{"compound": "gaseous Ru(CO)3(PH3)⁺", "system": "doublet, cation of: tricarbonyl(phosphine)ruthenium", "method": "ωB97X-D3(BJ)", "largest ∠C–Ru–P [°]": 180}
{"compound": "gaseous Ru(CO)3(PMe3)⁺", "system": "doublet, cation of: tricarbonyl(trimethylphosphine)ruthenium", "method": "ωB97X-D3(BJ)", "largest ∠C–Ru–P [°]": 179}